Within r²SCAN, PdHf10C8S4 (P2/m, #10) is found to have a formation energy of -1.18 eV/atom. Within r2SCAN+rVV10, NiB36N36 (C2/m, #12) is found to have a formation energy of -1.35 eV/atom.